Within GGA-PBEsol, Li6BaCd2O6 (R-3, rhombohedral) is found to have a net spin moment of 0.00 μ_B/atom.

Within HSE, Li3ScHfO5 (Cm) is found to have a calculated direct band gap of 6.37 eV.

CrC16S7F48 (P1) was studied in DD-r²SCANH, where its calculated E_gap equals 6.46 eV.

Within r²SCAN, the (201) surface of TaCoB (Pnma) is found to have a work function Φ of 4.46 eV.